Task: estimate the PBE+D3(BJ) result for substitutional Hg on the In site (site 2 of 2) in epsilon-InSe (1 in every 16 substituted) (remark: doubtful: the moment doesn't fit the electron count, so bands are partly filled on this k-mesh).
Answer: total spin moment m_s of the cell 0.548 Bohr magnetons and largest on-site spin moment 0.029 Bohr magnetons

Q: What does TPSS give for a neutral H interstitial in β-Si3N4 [P63/m] (42-atom cell) (remark: doubtful: the moment doesn't fit the electron count, so bands are partly filled on this k-mesh)?
A: The total spin moment m_s of the cell is 0.570 Bohr magnetons and the largest on-site spin moment is 0.017 Bohr magnetons.